Calculated properties

* Y₄AuAl₃ in P4/mmm: rev-vdW-DF2 (remark: doubtful: it includes the strain energy of another functional's geometry) formation enthalpy -0.57 eV atom⁻¹
* TaSn2Se6 in C2/m, sheet, 1 layer: MS-PBEl (remark: doubtful: it includes the strain energy of another functional's geometry) formation enthalpy -0.44 eV atom⁻¹